* ZnSn(SO4)3 in R3c, No. 161: DFT (r2SCAN) first-order pressure coefficient of the electronic gap 256 meV/GPa
* KF5 in P-1, No. 2: r2SCAN shifted to the HSE06 gap threshold energy for direct absorption of 1 per micrometer 4.16 eV, calculated onset–gap separation (E_onset − E_gap) 0.02 eV, threshold energy for direct absorption of 10 per micrometer 4.41 eV, direct optical absorption coefficient α at λ = 589 nm 0.00 per μm, η_max of an ideal 0.5 μm thick solar cell (direct transitions only) 0.0 %
* Ba2ZnPtO6 in Fm-3m, No. 225: DFT (r2SCAN) spin-wave stiffness 323 meV Å², exchange stiffness constant A_ex 1.9 pJ/m
* BaGeB2S6 in P1, No. 1: DFT (r2SCAN) root-mean-square displacement of Ba along one axis at 0 K 0.043 Å, root-mean-square displacement of Ge along one axis at 0 K 0.040 Å, root-mean-square displacement of B along one axis at 0 K 0.059 Å, root-mean-square displacement of S along one axis at 0 K 0.050 Å